## PtHgF6 (R-3)
PET-OMat-S (machine-learned potential) results
elastic constant C44: 19.46 GPa
Poisson's ratio (Hill average): 0.311
longitudinal speed of sound in a polycrystal: 2.403 km/s
transverse speed of sound in a polycrystal: 1.259 km/s
elastic Debye temperature: 168.9 K

## MgS₄SeZn₄ (R3m)
PET-OMAD-S (machine-learned potential) results
elastic constant C44: 22.15 GPa
Poisson's ratio (Hill average): 0.320
longitudinal speed of sound in a polycrystal: 5.122 km/s
transverse speed of sound in a polycrystal: 2.638 km/s
elastic Debye temperature: 321.7 K

## Al₂Ga₂Mg (I4/mmm)
MACE-MPA-0 (machine-learned potential) results
elastic constant C44: 5.82 GPa
Poisson's ratio (Hill average): 0.409
longitudinal speed of sound in a polycrystal: 4.503 km/s
transverse speed of sound in a polycrystal: 1.767 km/s
elastic Debye temperature: 223.7 K

## Al₄RuSc₅ (P4/mmm)
PET-MAD-S 1.6 (machine-learned potential) results
elastic constant C44: 81.11 GPa
Poisson's ratio (Hill average): 0.228
longitudinal speed of sound in a polycrystal: 6.415 km/s
transverse speed of sound in a polycrystal: 3.809 km/s
elastic Debye temperature: 473.9 K